* B + Mn system (two neutral atoms in free space), lowest-energy electronic solution found: scalar-relativistic r2SCAN energy of the highest occupied orbital at an internuclear distance of 1.4 Å -4.40 eV, energy of the highest occupied orbital at an internuclear distance of 1.5 Å -4.73 eV, energy of the highest occupied orbital at an internuclear distance of 1.6 Å -4.89 eV